{"formula": "the gas-phase dissociative electron attachment e⁻ + GaMe2(NH2) → GaMe2⁻ + NH2", "xc": "PBE0-D3(BJ)//ωB97X-D3(BJ)", "remark": "not checked against measurements", "thermochemical threshold energy at 0 K [eV]": 2.97}
{"formula": "dissociative electron ionisation of an isolated IrCl3(NH2) molecule giving neutral IrCl2(NH2), Cl⁺ and 2 outgoing electrons", "xc": "CCSD(T)//ωB97X-D3(BJ)", "remark": "not checked against measurements", "thermochemical threshold energy at 0 K [eV]": 15.22}
{"formula": "gas-phase dipolar dissociation e⁻ + BeI → Be⁺ + I⁻ + e⁻", "xc": "B2GP-PLYP-D3(BJ)//ωB97X-D3(BJ)", "remark": "not checked against measurements", "thermochemical threshold energy at 0 K [eV]": 8.43}
{"formula": "the gas-phase dissociative electron attachment e⁻ + SnCl3 → SnCl2⁻ + Cl", "xc": "CCSD(T)//ωB97X-D3(BJ)", "remark": "not checked against measurements", "thermochemical threshold energy at 0 K [eV]": 0.19}